Calculated properties

| Compound | Symmetry | Method | Result |
|---|---|---|---|
| Cr₂Sb₃ | #12 | DFT-r2SCAN | average Bader charge of Cr 0.70 e; average Bader charge of Sb -0.47 e |
| Au3NbSe4 | P-43m | DFT-HSE06 | computed band gap Eg 1.33 eV |
| Pa₃NpN₇ | #63 | DFT-r2SCAN | fully spin-polarised energy range at the top of the valence band 0.15 eV; width of the fully spin-polarized energy window above the CBM 0.17 eV |
| MnNi₂Al₃ | #123 | DFT-r2SCAN | G 78.6 GPa; modulus of elasticity in tension 196 GPa; Poisson ratio 0.25; mass density 5.64 g cm⁻³; hydrostatic bulk modulus 131 GPa; A^U 2.1 |
| CsBaNpO₄ | #107 | DFT-r2SCAN | conduction-band effective mass parallel to the ab plane 2.9 m0 |
| CaIr₃Ge₂ | #191 | DFT-r2SCAN | lightness (L*) 83; CIELAB a* -5; b* (CIELAB color) 12; C* 13 |
| C₄H₉FNO₃P | #19 | r²SCAN+rVV10 | 2p orbital population per O atom (occupied states) 4.9; occupied O 2p band center relative to the valence band maximum -2.17 eV; 2p orbital population per N atom (occupied states) 4.0; occupied N 2p band center relative to the valence band maximum -6.30 eV; 2p orbital population per F atom (occupied states) 5.3; occupied F 2p band center relative to the valence band maximum -4.21 eV |
| TiRu₇O₁₆ | #71 | DFT-r2SCAN | elastic constant C11 499 GPa; elastic constant C12 38.2 GPa; elastic constant C13 207 GPa; elastic constant C22 511 GPa; elastic constant C23 205 GPa; elastic constant C33 469 GPa |
| Sc5Pt2 | Ibam | DFT-r2SCAN | density of states at the Fermi level 0.93 per eV per atom |
| Pa₅PuN₆ | #12 | DFT-r2SCAN | Pu-site μ_spin magnitude (incl. SOC) 4.01 Bohr magnetons; total spin magnetization with SOC 4.28 μB per formula unit |
| LaY₁₁ | #191 | DFT-r2SCAN | density of states at the Fermi level 1.08 per eV per atom |
| BaScMgSn₂ | #119 | DFT-r2SCAN | wavelength of the dip in R(λ) 550 nm; dip reflectance 41 % |